Calculated properties

When Sc₄C₂SbP (space group P-6m2) is calculated with PET-OMat-S (machine-learned potential), the Voigt–Reuss–Hill shear modulus is 52.12 GPa, the VRH-averaged elastic modulus E is 133.4 GPa, the single-crystal elastic constant C11 is 168.7 GPa, the single-crystal elastic constant C12 is 81.76 GPa, the single-crystal elastic constant C13 is 48.94 GPa and the single-crystal elastic constant C33 is 212.1 GPa.
We ran DFT-PBEsol on Y₂CoNiSe₆ (space group R-3) and found that its compression modulus is 96 GPa.